formula & space group & functional & result \\
\hline
C5H10N10O2 & P-1, triclinic & r2SCAN+rVV10 & hole mass (at 27° from [111]) 8.7 m_e; hole mass (at 5° from [1−1−1]) 21 m_e; hole mass (at 16° from [01−1]) 25 m_e \\
Sr6(BP4O16)(PO4) & I-4c2, tetragonal & r2SCAN & hole mass (in the ab plane) 24 m_e \\
Tl2V8O21 & C2/m, monoclinic & r2SCAN & hole mass (along b) 1.6 m_e; hole mass (at 5° from the normal to the bc plane) 24 m_e \\
Ca4Te3Br2 & C2/m, monoclinic & r2SCAN+rVV10 & hole mass (along b) 0.35 m_e; hole mass (along a) 1.1 m_e; hole mass (normal to the ab plane) 8.2 m_e \\
Sr7Ca2Al3O12F3 & P1 & r2SCAN & hole mass (at 24° from the normal to the ac plane) 1.7 m_e; hole mass (at 21° from a) 3.0 m_e; hole mass (at 9° from [11−1]) 3.8 m_e \\
indium oxide & R3m, rhombohedral & r2SCAN & hole mass (in the ab plane) 2.7 m_e; hole mass (along c) 2.3 m_e \\
Cs3Rb3Zn2O5 & Cm, monoclinic & r2SCAN & hole mass (at 20° from [101]) 10 m_e; hole mass (along b) 20 m_e \\
TlAsF4 & C2, monoclinic & r2SCAN & hole mass (at 2° from the normal to the ab plane) 1.3 m_e; hole mass (at 2° from a) 12 m_e; hole mass (along b) 12 m_e \\
C10H19NO6 & P1, triclinic & r2SCAN+rVV10 & hole mass (at 9° from [1−1−1]) 2.0 m_e; hole mass (at 21° from [101]) 4.3 m_e; hole mass (at 21° from the normal to the ac plane) 15 m_e \\
GaZrBr5 & C2/c, monoclinic & r2SCAN+rVV10 & hole mass (along c) 0.84 m_e; hole mass (along b) 3.4 m_e \\
Gd2H2Br3Cl & P3m1, trigonal & r2SCAN+rVV10 & hole mass (in the ab plane) 2.1 m_e; hole mass (along c) 1.8 m_e \\
LiMgRhF6 & P42nm, tetragonal & r2SCAN & hole mass (in the ab plane) 30 m_e; hole mass (along c) 28 m_e \\
Cs2PtF5 & P4/mmm, tetragonal & r2SCAN & hole mass (along c) 0.13 m_e \\
MnV2O4 & P21/c, monoclinic & r2SCAN+U & hole mass (at 26° from the normal to the bc plane) 3.2 m_e; hole mass (at 12° from [10−1]) 3.9 m_e \\
KMnP3O9 & R3, rhombohedral & r2SCAN+U & hole mass (in the ab plane) 49 m_e; hole mass (along c) 17 m_e \\
KAg2(SeO3)2 & P-1, triclinic & r2SCAN & hole mass (at 8° from [01−1]) 1.2 m_e; hole mass (at 13° from [011]) 3.4 m_e; hole mass (at 5° from the normal to the bc plane) 33 m_e \\